Crystal  System  Method  Remark  IR intensity per cell from the dynamic dipole normal to the surface [km/mol]
amorphous SiO2 surface with 4.1 OH groups per nm²  band of the Hf-N stretch of N bonded to two C and Hf (mixed with the skeletal bend at N bonded to two C and Hf; rock of CH3 bonded to N; the 3rd highest in wavenumber of 3 such; one mode per cell) at the reacting site after the step O-H* + Hf(NEtMe)4 → O-Hf(NEtMe)3* + HNEtMe, 1.5 nm² surface cell  rev-vdW-DF2  not checked against measurements; one small patch, and a learned potential made the glass; the product may have lower forms  0.8